Compound & Case & Method & Remark & Result \\
\hline
amorphous InGaZnO4 of low density (4.75 g/cm³) & O atom (neighbours Zn at 1.98 Å (which has 4 O), In at 2.05 Å (5 O), In at 2.05 Å (2 O); 3.23 Å from the defect) at an O vacancy holding one H (charge 0; as H on metal; the missing O was bonded to 2 In and 1 Ga; nearest metals Ga at 1.8 Å, In at 2.0 Å, In at 3.0 Å, Zn at 3.1 Å and In at 3.8 Å) & LAK on r2SCAN geometries & a learned potential made the glass; this form is never the stable one in HSE06 & local s spin magnetization inside the PAW sphere 0.006 electrons; p-orbital spin population in the atom's PAW sphere 0.104 electrons \\
amorphous Ga2O3 (a-Ga2O3) & Ga atom (neighbours O at 1.93, 1.94, 1.98, 2.03 and 2.12 Å; nearest metal Ga at 2.99 Å; 4.5 Å from the defect) at an O vacancy (charge +1; the missing O was bonded to 3 Ga; nearest metals Ga at 1.7 Å, Ga at 1.9 Å, Ga at 2.1 Å, Ga at 3.0 Å and Ga at 3.5 Å) & LAK on r2SCAN geometries & a learned potential made the glass; this form is never the stable one in HSE06 & local s spin magnetization inside the PAW sphere 0.004 electrons; p-orbital spin population in the atom's PAW sphere 0.005 electrons; d-projected spin population within the atomic PAW sphere 0.001 electrons \\
In-Ga-O in the amorphous phase (In:Ga at. ratio 1:1) & In atom (neighbours O at 2.14, 2.14, 2.16, 2.17, 2.23 and 2.28 Å; nearest metal In at 3.25 Å; 4.87 Å from the defect) at an O vacancy holding two H (charge +1; as H2; the missing O was bonded to 3 Ga; nearest metals Ga at 1.8 Å, Ga at 2.2 Å, Ga at 2.3 Å, Ga at 3.3 Å and In at 3.4 Å) & r²SCAN & a learned potential made the glass; it may ionize in a larger cell; this form is never the stable one in HSE06 & local s spin magnetization inside the PAW sphere 0.008 electrons; p-orbital spin population in the atom's PAW sphere 0.003 electrons; d-projected spin population within the atomic PAW sphere 0.001 electrons \\
amorphous Ga-Zn oxide (Ga:Zn = 1:5) & Zn atom (neighbours O at 1.93, 1.96, 2.00 and 2.03 Å; nearest metal Zn at 2.91 Å; 5.93 Å from the defect) at an O vacancy holding one H (charge 0; as H on metal; the missing O was bonded to 1 Ga and 2 Zn; nearest metals Ga at 1.6 Å, Zn at 2.1 Å, Zn at 2.9 Å, Zn at 3.1 Å and Zn at 3.5 Å) & LAK on r2SCAN geometries & a learned potential made the glass; this form is never the stable one in HSE06 & local s spin magnetization inside the PAW sphere 0.001 electrons; p-orbital spin population in the atom's PAW sphere 0.001 electrons; d-projected spin population within the atomic PAW sphere 0.001 electrons \\